Computed values

With PET-MAD-S 1.6+D3(BJ) (machine-learned potential), we obtain for 2H-CrS₂ (+5.4% shear strain between [11-20] and [0001]) an E_strain of 1.624 meV/atom and a shearing stress (τ) of 0.477 GPa.
Calculations on ScCuSi [P63/mmc] (-0.8% biaxial strain in the (0001) plane) with PET-MAD-S 1.6 (machine-learned potential) yield an E_strain of 1.431 meV/atom and an avg. in-plane stress (+ = tension) of -1.834 GPa.
Calculations on GaAl₂As₃ [I4̄m2] (+2% uniaxial strain along [001], other dimensions held) with optPBE-vdW yield an E_strain of 2.834 meV/atom and a uniaxial normal stress (compression negative) of 1.961 GPa.
Calculations on AgAlO2 [P63/mmc] (+2% uniaxial strain along [0001]) with MS-PBEl yield an E_strain of 5.581 meV/atom and a uniaxial normal stress (compression negative) of 8.163 GPa.
Calculations on Li2HfCl6 [R-3] (-3% uniaxial strain along [11-20], other dimensions held) with rVV10 yield an E_strain of 3.398 meV/atom and a uniaxial normal stress (compression negative) of -1.699 GPa.
With GFN1-xTB (tight binding), we obtain for B2NP [P3m1] (+3% biaxial strain in the (11-20) plane) an E_strain of 26.44 meV/atom and an avg. in-plane stress (+ = tension) of 14.77 GPa.
With PET-OMat-S (machine-learned potential), we obtain for ScGaAlN3 [I4mm] (+1.6% uniaxial strain along [001], other dimensions held) an E_strain of 2.558 meV/atom and a uniaxial normal stress (compression negative) of 4.872 GPa.
With PBEsol, we obtain for Ge₂SiN₄ [Imma] (-2.25% biaxial strain in the (001) plane, other dimensions held) an E_strain of 18.64 meV/atom and an avg. in-plane stress (+ = tension) of -14.94 GPa.
Calculations on In₄As₂PSb [I4̄] (-1% biaxial strain in the (001) plane) with GFN1-xTB (tight binding) yield an E_strain of 0.814 meV/atom and an avg. in-plane stress (+ = tension) of -0.457 GPa.
Calculations on Ba3CaTa2O9 [P-3m1] (+1.5% shear strain between [1-100] and [11-20]) with BEEF-vdW yield an E_strain of 0.808 meV/atom and a shearing stress (τ) of 1.128 GPa.
With EAM (force field), we obtain for NiPt₅Fe₂ [I4/mmm] (-3.6% biaxial strain in the (001) plane) an E_strain of 24.44 meV/atom and an avg. in-plane stress (+ = tension) of -8.400 GPa.
With LDA, we obtain for Al₂GeSe [I4̄2d] (+3% biaxial strain in the (001) plane) an E_strain of 11.16 meV/atom and an avg. in-plane stress (+ = tension) of 2.514 GPa.